Calculated properties

Within ωB97M-V//ωB97X-D3(BJ), InHBr → InBr + H (gas phase) (remark: not checked against measurements) is found to have an energy required to break the bond at T = 0 K of 0.84 eV. An O atom (bonded to 1 In, 1 Ga and 1 Zn; 2.47 Å from the defect) at interstitial H (charge -1; as a hydroxyl; nearest metals Zn at 2.4 Å, Zn at 2.5 Å, In at 2.6 Å, Zn at 3.0 Å and Ga at 3.4 Å) in InGaZnO4 with an amorphous structure was studied in r2SCAN (remark: not checked against measurements; a learned potential made the glass; metals trap two of the electrons, and in HSE06 such forms are almost never as stable as charge +1; without the cell's charged background, about 0.2 eV higher per unit of positive charge; with the core hole its sign may differ), where its O 1s XPS binding energy shift (initial-state approximation) referenced to the mean of all O sites in the defect-free film equals -0.82 eV and its initial-state chemical shift of the O 1s XPS binding energy from the same atom's defect-free value equals -0.60 eV. Within HSE06 (relaxed in HSE06), interstitial O2 in a-InGaZnO with In:Ga:Zn = 2:1:1 (at a site beside a void where it rests at charge 0 as a triplet O2 molecule, with O bonded to no metal, and O bonded to Zn at 2.38 Å, In at 2.63 Å) (remark: a learned potential made the glass; not checked against measurements, and a related check on crystals missed; one site in one model) is found to have a (0/2−) level's depth below the conduction band minimum of 0.73 eV, a (0/−) level's depth below the conduction band minimum of 0.61 eV and a (−/2−) level's depth below the conduction band minimum of 0.85 eV. Within r2SCAN, an additional niobium atom in the amorphous TiN matrix (inserted into the largest voids, then relaxed, average over sites) (remark: this method missed its lab check; a learned potential made the glass; other atoms move most in some hops; some hops don't start from their lowest state; the glass settled further at some sites; single hops understate the barrier to diffusion) is found to have a lowest hopping barrier (single jump) of 1.99 eV and a dissolution energy at the saddle point of the lowest-barrier hop, relative to bulk Nb of 1.76 eV. Within r2SCAN+rVV10, the monoclinic polymorph of Hf0.5Zr0.5O2 (space group P21/c) (polar-phase (101) in-plane lattice, ε∥ = +2%, this phase in its lowest-energy epitaxial orientation, single quasirandom Hf16Zr16O64 supercell) is found to have a density (ρ) of 8.450 g/cm3 and an effective polar vibrational mode frequency of 354 cm^-1. Within CCSD(T)//ωB97X-D3(BJ), gaseous MoO2Cl (name: chlorodioxomolybdenum) (remark: not checked against measurements; a ground state's spin is unsure) is found to have an adiabatic electron affinity of 2.40 eV and a vertical photodetachment energy of the anion of 2.67 eV. Within DD-r2SCAN, Ru on Hf's site in monoclinic HfO2 (P21/c) (net spin 2 μB at charge 0 and 1 μB at charge -1) (remark: such values missed their lab check) is found to have a Franck–Condon relaxation energy in charge state 0 after a vertical transition from charge state -1 of 0.87 eV, a HR factor, q = 0, starting at the q = -1 geometry of 16, an energy of the effective phonon mode at charge 0, 1D configuration coordinate for the 0/-1 transition of 48 meV, a Franck–Condon relaxation energy in charge state -1 after a vertical transition from charge state 0 of 0.89 eV, a HR factor, q = -1, starting at the q = 0 geometry of 16 and an energy of the effective phonon mode at charge -1, 1D configuration coordinate for the 0/-1 transition of 47 meV. The ligand transfer F* + SiCl(CH3)3 → Cl* + SiF(CH3)3, which hands Cl to the added Al atom (originally bonded to 5 F) on α-AlF3(01-12) carrying one AlF3 adspecies (simulation cell with a 1.92 nm² cross-section parallel to the surface) was studied in HSE06-D3(BJ)//r2SCAN+rVV10 (remark: not checked against measurements), where its reactant adsorption energy before reaction (negative means binding) equals -1.09 eV, its ΔE (separated reactants → separated products) equals -0.08 eV, its energy of reaction from the isolated reactants to the adsorbed products, without desorption equals -0.68 eV and its reaction energy of the product desorption step equals 0.61 eV.